DFT results

We ran r2SCAN on ThCuCsSe2S in Cmcm and found that its modulus of rigidity is 21 GPa and its modulus of elasticity in tension is 51 GPa.
We ran r2SCAN on GaTaIr2 in I4/mmm and found that its cell volume per atom is 15.0 Å³ per atom.
We ran r2SCAN on LiSn4Se8 in R3m and found that its modulus of rigidity is 16 GPa and its modulus of elasticity in tension is 41 GPa.
When MgNi2Si2 in I4/mmm is calculated with r2SCAN, the net spin moment is 0.00 μB per atom.
We ran r2SCAN on the (112) surface plane of orthorhombic perovskite yttrium scandate and found that its specific surface energy is 1.35 J/m^2.
When Cd4Zr5 in P4/mmm is calculated with PBEsol, the cell volume per atom is 20.8 Å³ per atom.
When CsCuP2S6 in I4/mcm is calculated with HSE06, the calculated E_g (direct) is 2.41 eV and the bandgap calculated with spin–orbit coupling (SOC) is 2.36 eV.
We ran r2SCAN on RhNi2O4 in Imma and found that its ρ is 6.58 g cm⁻³, its energy above the lowest-energy combination of other phases is 29 meV atom⁻¹, its cohesive energy of the solid is 4.78 eV per atom and its total density of states (TDOS) at E_F is 0.23 per eV per atom.
We ran r2SCAN on the (110) surface plane of ScCsTe2 in I4/mcm and found that its ionization potential is 3.66 eV.
When In23MoAs7Te24Se in Cm is calculated with r²SCAN+rVV10 (remark: the magnetic order is undecided), the largest atomic magnetic moment is 2.50 Bohr magnetons, the saturation magnetization is 0.02 T and the FM stabilisation energy against the most favourable competing order is 0.0 meV per magnetic atom.
We ran r²SCAN+U on Rh2Ni5O8 in P-1 and found that its ΔH_f is -1.06 eV per atom.
When the (01-1) surface of LiGdHg16Be2Se20 in P1 is calculated with r²SCAN+rVV10, the specific surface energy is 0.38 J/m^2.
When ordered CdTe0.25S0.75 in R3m is calculated with r²SCAN+rVV10, the ρ is 5.14 g cm⁻³, the energy above the lowest-energy combination of other phases is 39 meV atom⁻¹ and the cohesive energy of the solid is 2.81 eV per atom.
We ran DD-RSH-CAM, as a correction to r²SCAN on the (110) surface plane of Pb2Cs2O3 in P-1 (remark: about 0.6 eV more on a face of like energy) and found that its ionisation potential of the most stable crystal face calculated with DD-RSH-CAM is 4.62 eV and its EA (DD-RSH-CAM) is 0.06 eV.
When the (010) surface plane of Ta3SiTe6 in Pnma is calculated with r²SCAN+rVV10, the specific surface energy is 0.19 J/m^2.
We ran r²SCAN+rVV10 on Nb7CuS16 in P2/c and found that its bulk modulus B is 48 GPa.
When the (10-17) surface plane of Th2CN in R-3m is calculated with r²SCAN+rVV10, the specific surface energy is 1.42 J/m^2.
We ran r2SCAN on BeY2Si in Amm2 and found that its bulk modulus B is 76 GPa.
We ran r²SCAN+rVV10 on NaCaSn3GeAs4 in Pm and found that its ρ is 5.35 g cm⁻³, its energy above the lowest-energy combination of other phases is 25 meV atom⁻¹, its cohesive energy of the solid is 3.46 eV per atom and its total density of states (TDOS) at E_F is 0.11 per eV per atom.
We ran r2SCAN on Th2Sc3CsSe6 in R-3m and found that its cell volume per atom is 25.2 Å³ per atom.
We ran r²SCAN+rVV10 on Ga2SeS in P-3m1 and found that its ρ is 4.51 g cm⁻³, its energy above the lowest-energy combination of other phases is 11 meV atom⁻¹ and its cohesive energy of the solid is 3.67 eV per atom.
When a neutral O vacancy in Ba8HfIr4Ta3O24 in Pm-3m (O-rich) is calculated with r2SCAN, the formation enthalpy is 4.33 eV.
We ran r²SCAN+rVV10 on the (20-1) surface of Bi2AsS2 in C2/m and found that its ionization potential is 4.25 eV.
When BeVTi47Ge47 in Pm is calculated with r2SCAN, the ρ is 6.25 g cm⁻³, the cohesive energy of the solid is 4.89 eV per atom and the total density of states (TDOS) at E_F is 0.247 per eV per atom.
When Al2BaTe4 in Cccm is calculated with r²SCAN+rVV10, the ΔH_f is -1.06 eV per atom.
When AlZnAsS in Pca2_1 is calculated with r2SCAN, the bulk modulus B is 74 GPa.
We ran r²SCAN+rVV10 on Nb5Li6SbF36 in P3 and found that its ΔH_f is -3.27 eV per atom.
When the (111) surface plane of MnCuS2 in I-42d is calculated with r2SCAN, the specific surface energy is 0.60 J/m^2.
We ran r²SCAN+rVV10 on In5Ni3Cs2 in P6/mmm and found that its calculated E_gap is 0.00 eV.
We ran r2SCAN on Al5Nb6Zr in P6/mmm and found that its ρ is 6.23 g cm⁻³, its energy above the lowest-energy combination of other phases is 187 meV atom⁻¹, its cohesive energy of the solid is 5.41 eV per atom and its total density of states (TDOS) at E_F is 0.48 per eV per atom.
When VTi2CaSb4 in Fmmm is calculated with r2SCAN, the ΔH_f is -0.63 eV per atom.
When the (001) surface plane of SnGaLuBa2O3 in P4/nmm is calculated with r2SCAN, the specific surface energy is 0.76 J/m^2.